First-principles data

Formula & System & Theory & Remark & Result \\
\hline
aluminum nitride (AlN) & O dopant on a N site (O$_\text{N}$), charge 0, spin 1/2, about Cs symmetry, nucleus: Al with 4 N at 1.89 to 1.92 Å, 2.95 Å from the atom with the most spin & r2SCAN on HSE06 geometries & this charge is never the stable one; the isotropic part lacks core polarization & ²⁷Al isotropic hyperfine coupling constant -10.6 MHz; b(²⁷Al) = (A$_{∥}$ − A$_{iso}$)/2 3.01 MHz \\
the reaction MoCl2* + H* → MoCl* + HCl* on Mo(110) & - & RPBE//rev-vdW-DF2 & this method puts whole depositions too far uphill & reaction energy with each species adsorbed separately 2.38 eV \\